Computed values

formula, symmetry, system, functional, remark, result
In4GaAs3Sb2, Cm, -, optPBE-vdW, doubtful: it includes the strain energy of another functional's geometry, formation energy from the elements -0.15 eV atom⁻¹
SrAl3Si, I4mm, -, hybrid DFT (HSE06), without LO-TO splitting, maximum zone-center phonon frequency (no LO-TO splitting) 379 cm⁻¹
AlIn3P3Sb, Pm, +2.4% uniaxial strain along [100], hybrid DFT (HSE06), -, volume per atom 26.5 Å³/atom
Na2NiO2, P-3m1, -, DFT (r2SCAN), -, frequency of the lowest Γ-point optical mode (negative values denote imaginary frequencies) 42.05 cm⁻¹
In2AlN3, P-3m1, -2.4% biaxial strain in the (0001) plane, DFT (PBEsol), -, strain-induced change in total energy 20.01 meV atom⁻¹; average in-plane stress (tensile positive) -12.17 GPa
ordered Ba0.75Ca0.25Se, Cmmm, -, GLLB-SC, doubtful, electron effective mass m* 0.44 m_0
iron diantimonide, I4/mcm, -, MACE-MPA-0 (machine-learned potential), -, frequency of the lowest Γ-point optical mode (negative values denote imaginary frequencies) -47.03 cm⁻¹
NaLiSO4, I-4, on the lattice of NaLiSeO4, DFT (r2SCAN), without LO-TO splitting, maximum zone-center phonon frequency (no LO-TO splitting) 1095 cm⁻¹
CsGaS2-mC16, -, -, DFT (r2SCAN), -, static dielectric constant κ 7.8
AlB2-type HfB2, P6/mmm, -, DFT (PBEsol), -, product of resistivity and electron mean free path along the c direction 23.01 10⁻¹⁶ Ω m²
GaAl2N3, Imm2, "under uniaxial strain of +1.5% in the [001] direction, other dimensions fixed", DFT (PBEsol), -, static dielectric constant κ 9.2
KLiGa2S4, I-4, -, DFT (PBEsol), -, B0 33 GPa
Mn2OSe, I-42d, on the lattice of Cd2OSe, hybrid DFT (HSE06), -, maximum atom-resolved spin moment 4.430 μB
NbCuAg, P6_3/mmc, -, DFT (PBEsol), -, calculated energy band gap 0.00 eV
Cu2ZnGeTe4, I-4, -, hybrid DFT (HSE06), -, calculated energy band gap 0.56 eV
CsKPdCl4, Pmmm, -, WC, doubtful, hole effective mass (harmonic mean over directions) 4.259 m_0